First-principles data

compound & case & method & remark & energy of the corresponding bulk at the same strain with respect to unstrained monoclinic (P21/c) bulk [meV per cation] \\
\hline
freestanding Hf0.5Zr0.5O2 membrane with (111) faces and 5 cation layers, derived from the polar oIII polymorph (Pca2_1) & [001] polar axis, layer-by-layer Hf/Zr ordering, biaxial strain ε = +3%, adsorbate-free & one-shot HSE06 on r2SCAN+rVV10 orbitals and geometries & not checked against measurements & 123.8 \\
t-HfO2 (112) slab in vacuum (P42/nmc, 8 cation layers) & indexed using lattice parameters 3.6, 3.6 and 5.2 Å, applied biaxial strain of +1.5%, nothing adsorbed & HSE06 on r2SCAN+rVV10 geometries & not checked against measurements & 166.6 \\
a free-standing (100) film of 6 cation layers cut from non-polar orthorhombic (Pbcn) ZrO2 & indexed on a 5.0 × 5.6 × 5.2 Å cell, at +3% biaxial strain, bare & one-shot HSE06 on r2SCAN+rVV10 orbitals and geometries & not checked against measurements & 109.6 \\